Computed values

According to r2SCAN+rVV10, a single Mo adatom at a B step (with a triangular microfacet) of Al(111) (remark: the adatom is metastable, as it's lower once it enters or rearranges the surface; functionals disagree on its spin) has a distance to the nearest Al atom (at the step's foot) of 2.47 Å and a magnitude of its Hirshfeld spin moment (at the step's foot) of 1.26 μB.
According to r2SCAN+rVV10, a single Ru adatom on one layer of pseudomorphic Al on Cu(111) (remark: the adatom is metastable, as it's lower once it enters or rearranges the surface; the adatom is partly embedded, or the surface buckles under it; the added element's arrangement is assumed) has a distance to the nearest Al atom (at its lowest site) of 2.40 Å, a height above the clean surface's outermost atom (at its lowest site) of 1.68 Å and a magnitude of its Hirshfeld spin moment (at its lowest site) of 0.00 μB.